DFT results

compound	symmetry	functional	theoretical largest gap near E_F [eV]	theoretical energy separation between the highest filled and lowest empty states [eV]
beta-NaS	P63/mmc	r2SCAN+D3(BJ)	1.626	1.626